Calculated properties

Sr8Ag in No. 139 was studied in DFT-r2SCAN, where its electric field gradient (EFG) Vzz at silver nuclei equals 6.68 ×10²¹ V/m² and its Ag-site field-gradient asymmetry parameter equals 0.00. Within DFT-HSE06, Tl4Sc3USe8 in R-3m is found to have a computed band gap of 0.8 eV. Within DFT-r2SCAN, CaAs2 in No. 62 is found to have a reflectivity at 450 nm of 42 %, a reflectivity at 550 nm of 38 %, a reflectivity at 633 nm of 38 % and a reflectivity at 650 nm of 38 %. Within DFT-r2SCAN, the 193Ir Mössbauer effect in Hf2Ir5Pt in No. 55 is found to have an average isomer shift relative to Ir metal of 0.43 mm/s. Y4Se5S in C2/m was studied in r2SCAN+rVV10, where its n-type DOS effective mass equals 1.1 mₑ, its effective density of states at the conduction band edge at 300 K equals 3e+19 cm^-3, its energy difference between the first and second conduction bands equals 2.06 eV, its mh* equals 0.70 mₑ, its valence-band density-of-states effective mass equals 0.70 mₑ and its effective DOS Nv (T = 300 K) equals 1.5e+19 cm^-3. Fr3NbF7 in No. 8 was studied in DFT-r2SCAN, where its per-atom electron population of the occupied Nb(4d) states equals 2.5, its VBM-referenced center of mass of the occupied Nb 4d partial DOS equals -5.50 eV, its per-atom electron population of the occupied F(2p) states equals 5.7 and its VBM-referenced center of mass of the occupied F 2p partial DOS equals -6.22 eV. KNaFeBr4 in No. 4 was studied in r2SCAN+U+rVV10, where its n-type DOS effective mass equals 24 mₑ, its effective density of states at the conduction band edge at 300 K equals 2.9e+21 cm^-3, its E(next same-spin CB) − E(lowest CB) equals 0.00 eV, its mh* equals 23 mₑ, its valence-band density-of-states effective mass equals 16 mₑ and its effective DOS Nv (T = 300 K) equals 1.6e+21 cm^-3. C9H12N2O3 in No. 2 was studied in r2SCAN+rVV10, where its convex hull distance ΔE_hull equals 158 meV atom⁻¹, its cohesive energy (E_coh) equals 4.77 eV per atom and its crystal density equals 1.49 g/cm3.